Calculated properties

Q: What does r2SCAN+D3(BJ) give for CaC4Se4 in #141?
A: The lowest zone-centre optic mode frequency (negative when imaginary) is -35.37 1/cm.

Task: estimate the DFT (PBEsol) result for ScAg3As2O8 in #12 (at 6 GPa).
Answer: lowest zone-centre optic mode frequency (negative when imaginary) -52.44 1/cm